First-principles data

gallium arsenide (#216), O interstitial at the Ga core of the perfect 60° dislocation, Burgers vector 1/2⟨110⟩, line along ⟨110⟩, glide plane (111), core structure: glide set, with a 5/7 ring and a single period, one defect per 16.0 Å of line by r2SCAN (remark: this method missed its lab check in Si) -> defect–dislocation binding energy for q = 0, positive for attraction 2.30 eV
indium phosphide (#216), Cu interstitial at the P-core 30° Shockley partial dislocation, Burgers vector 1/6⟨112⟩, line along ⟨110⟩, glide plane (111), core structure: glide set, with its core atoms paired along the line, one defect per 16.7 Å of line by HSE06 on r2SCAN geometries (remark: the same calculation in r2SCAN missed its lab check in Si; includes the potential of a charged line, which depends on the cell) -> dislocation binding energy for a Fermi level 0.55 eV above the valence band maximum, positive if attractive 0.31 eV, dislocation binding energy for a Fermi level 1.29 eV above the valence band maximum, positive if attractive 1.79 eV
SiC (F-43m), interstitial Li at the C core of the Lomer edge dislocation, Burgers vector 1/2⟨110⟩, line along ⟨110⟩, glide plane (001), core structure: 5/7 ring, one defect per 12.3 Å of line by HSE06 on r2SCAN geometries (remark: the same calculation in r2SCAN missed its lab check in Si; the crystal between the cell's cores is strongly sheared) -> dislocation binding energy for a Fermi level 0.34 eV above the valence band maximum, positive if attractive 1.45 eV, dislocation binding energy for a Fermi level 2.18 eV above the valence band maximum, positive if attractive 1.45 eV
boron arsenide (#216), N substituting for As at the As core of a 30° Shockley partial, Burgers vector 1/6⟨112⟩, line along ⟨110⟩, glide plane (111), core structure: glide set, with its core atoms paired along the line, one defect per 13.5 Å of line by r2SCAN (remark: this method missed its lab check in Si) -> defect–dislocation binding energy for q = 0, positive for attraction 0.82 eV
gallium phosphide (#216), interstitial Zn at the core of the pure-edge Lomer dislocation with P core atoms, Burgers vector 1/2⟨110⟩, line along ⟨110⟩, glide plane (001), core structure: 5/7 ring, one defect per 15.4 Å of line by HSE06 on r2SCAN geometries (remark: the same calculation in r2SCAN missed its lab check in Si; may be much too strong, as the cell's other dislocations add to the shear; the crystal between the cell's cores is strongly sheared) -> dislocation binding energy with the Fermi level at the middle of the band gap, positive if attractive, defect charge +2 in the bulk and 0 at the dislocation core 1.50 eV, defect–dislocation binding energy for q = +2, positive for attraction 0.11 eV, defect–dislocation binding energy for q = 0, positive for attraction 1.79 eV
gallium nitride (#186), N-site As at a full basal ⟨a⟩ screw dislocation, Burgers vector 1/3⟨11-20⟩, line along ⟨11-20⟩, core structure: shuffle set, in the middle of a six-membered ring, one defect per 12.7 Å of line by HSE06 on r2SCAN geometries (remark: the same calculation in r2SCAN missed its lab check in Si) -> defect–dislocation binding energy for q = 0, positive for attraction 1.35 eV
germanium (#227), C dopant on the Ge lattice site at the Shockley partial with 90° between its line and Burgers vector, Burgers vector 1/6⟨112⟩, line along ⟨110⟩, glide plane (111), core structure: glide set, with the single-period reconstruction, one defect per 16.1 Å of line by HSE06 on r2SCAN geometries (remark: the same calculation in r2SCAN missed its lab check in Si; an electronic state is unsure) -> dislocation binding energy for a Fermi level 0.04 eV above the valence band maximum, positive if attractive 0.87 eV, dislocation binding energy for a Fermi level 0.61 eV above the valence band maximum, positive if attractive 0.87 eV
Si (Fd-3m), N on Si's site at the perfect 60° dislocation, Burgers vector 1/2⟨110⟩, line along ⟨110⟩, glide plane (111), core structure: glide set, with a 5/7 ring and its core atoms paired along the line, one defect per 15.4 Å of line by r2SCAN (remark: this method missed its lab check) -> dislocation binding energy for a Fermi level 0.21 eV above the valence band maximum, positive if attractive 2.14 eV, dislocation binding energy for a Fermi level 0.34 eV above the valence band maximum, positive if attractive 2.14 eV
silver (#225), Cr solute substituting for Ag at the edge dislocation with Burgers vector 1/2⟨110⟩, Burgers vector b = 1/2⟨110⟩, ξ = ⟨112⟩, glide on (111), linear defect density of 1 per 9.9 Å by PBEsol (remark: the same calculation in r2SCAN missed its lab check; only the best place tried, as it's hardly bound or is repelled) -> binding energy to the dislocation (positive = attractive) 0.00 eV
aluminum arsenide (#216), Al-site In at the 30° As-core Shockley partial, Burgers vector 1/6⟨112⟩, line along ⟨110⟩, glide plane (111), core structure: glide set, with its core atoms paired along the line, one defect per 16.1 Å of line by HSE06 on r2SCAN geometries (remark: the same calculation in r2SCAN missed its lab check in Si) -> dislocation binding energy for a Fermi level 0.68 eV above the valence band maximum, positive if attractive 0.19 eV, dislocation binding energy for a Fermi level 1.34 eV above the valence band maximum, positive if attractive 0.21 eV
cadmium telluride (#216), Ag interstitial at the Te-core 30° Shockley partial dislocation, Burgers vector 1/6⟨112⟩ on the (111) glide plane, line ∥ ⟨110⟩, lowest core energy found, defect spacing 18.5 Å along the line by HSE06 on r2SCAN geometries (remark: the same calculation in r2SCAN missed its lab check in Si; includes the potential of a charged line, which depends on the cell) -> defect–dislocation binding energy for q = +1, positive for attraction 1.16 eV